DFT results

According to B3LYP-D4/C-PCM with 12 explicit outer waters, the aqueous [Pt(C₃H₄N₂)(H₂O)₃]²⁺ ion (square planar, singlet, ligand bound by 1 ring N, protonated at ring N; ligand, in any protonation state: imidazole) has an average Pt–N(ring) bond length of 1.993 Å, a d_avg(Pt–OH₂) of 2.057 Å, a number of solute–H···OH₂ hydrogen bonds to the outer waters of 7 and a number of H-bonds accepted by the solute from the outer waters of 1.